Computed values

AlGaAu2Ba [I-4m2], (100) slab, film thickness 6.7 Å by GGA-PBEsol -> specific surface energy 0.89 J/m^2
Al5TaTi4 [P2/m] by PET-OMat-S (machine-learned potential) (remark: without LO-TO splitting) -> highest Γ-point phonon frequency 318 cm-1
CsClF6 [R-3] by AM05 -> calculated energy band gap 3.58 eV
Ga5AuTi6 [Immm], (001) slab, film thickness 11.8 Å by HSE -> calculated energy band gap 0.00 eV
Pd4Ni3Cu3Rh2 [I4/mmm] by PET-OMat-S (machine-learned potential) -> atomic volume 13.2 Å3/atom
FeNaK2O3 [Cmme], Br_{O} center (next to 1 Fe), 1-in-12 replacement by GGA-PBEsol -> total spin moment ms of the cell 1 Bohr magnetons, largest on-site spin moment 3.391 Bohr magnetons
TaMnPt2 [P4/mmm] by r2SCAN+rVV10 -> electronic density of states near the Fermi level (within about 0.4 eV) 0.375 states/eV per atom, electron spin polarization in an energy window around EF -40.56 %, largest on-site spin moment 3.089 Bohr magnetons
AlInPSb [R3m] by r²SCAN -> lattice parameter a 4.238 angstrom, lattice parameter c 42.19 angstrom
AlRbPH [P6_3mc], As_{P} center, 1-in-18 replacement by GGA-PBEsol -> calculated largest eigenvalue gap in the neighborhood of the Fermi level 2.067 eV, calculated HOMO-LUMO energy gap ΔEHL 2.067 eV
MoZrSi [Pnma], (001) slab, film thickness 16.3 Å by r²SCAN -> specific surface energy 2.53 J/m^2
GaIn2P3 [Pmm2], neutral In_{P} center (site 1 of 4), 24-atom supercell, referenced to the pure elements by SCAN+rVV10 (remark: doubtful: it includes the strain energy of another functional's geometry) -> formation enthalpy 2.56 eV
HfP2S6 [Fdd2], As_{P} center, 1-in-8 replacement by GGA-PBEsol -> substitution energy E_sub 1.07 eV
Ca5Ge3 [I4/mcm], Pb_{Ge} center (8-fold site), 1-in-12 replacement by MS-PBEl -> electronic density of states near the Fermi level (within about 0.4 eV) 0.474 states/eV per atom
PtRu [P4/nmm], (110) slab, film thickness 7.6 Å by HSE (remark: doubtful: it includes the strain energy of another functional's geometry) -> specific surface energy 2.78 J/m^2
CrW2V5 [I4/mmm], (100) slab, film thickness 6.3 Å by HSE -> electronic density of states near the Fermi level (within about 0.2 eV) 0.909 states/eV per atom
Pd3Pt5 [P4/mmm], neutral V_{Pd} center (site 2 of 2), 32-atom simulation cell by r²SCAN -> average outward breathing displacement of the defect's nearest neighbours -0.040 angstrom, largest host-atom relaxation distance 0.065 angstrom
Cu4Ag5 [P31m], Cd_{Ag} center (next to 8 Ag and 4 Cu), Cd doping level: 6.67% by GGA-PBEsol (remark: doubtful) -> electronic density of states near the Fermi level (within about 0.4 eV) 0.317 states/eV per atom
Sn3Pd6Sr3As2P [Fmm2] by optB88-vdW (remark: doubtful: it includes the strain energy of another functional's geometry) -> ΔHf -0.76 eV per atom
Pd3V4Ti2 [Fmm2] by MACE-MPA-0 (machine-learned potential) -> Hill shear modulus 36.41 GPa, polycrystalline Young's modulus (Hill) 100.6 GPa, maximum zone-centre phonon frequency ω_max of the modelled cell 266.9 cm-1, enthalpy of mixing ΔH_mix from the I4/mmm end members Ti2Pd and V2Pd 39.74 meV per atom, νH 0.381, polycrystalline longitudinal elastic wave velocity vl 4.963 km/s
Sn2KI5 [Fmmm], Pb_{Sn} center, 1-in-8 replacement by r²SCAN -> lattice parameter c 15.79 angstrom, average distance from the dopant site to its 8 nearest neighbors 3.425 angstrom, lattice volume change on a per-atom basis 0.744 %
Mo2Ta2Si2BC5 [P3m1], distant dopant pair by HSE12s -> electronic density of states near the Fermi level (within about 0.4 eV) 0.354 states/eV per atom
MoTaN2 [P-3m1] by WC -> electronic density of states near the Fermi level (within about 0.2 eV) 0.385 states/eV per atom, mean Fermi velocity ⟨vF⟩ 6.241 10⁵ m/s
TmIn3 [Pm-3m], (111) surface, 5.3 Å film by GGA-PBEsol -> WF 3.57 eV
ScTaS4 [P2/m] by HSE06+D3 -> calculated minimum direct band gap 0.849 eV